Crystal; Space group; System; Method; Remark; Result
Hf2SnS5Se; Cm; sheet, 1 layer thick; HSE06+D3(BJ); -; theoretical smallest direct gap 2.122 eV
Hf4FeZn; P4/mmm; -; hybrid DFT (HSE06); doubtful: a missing or small moment may come from starting with too little spin, or none; density of states within about 0.4 eV of the Fermi level 0.502 states/eV per atom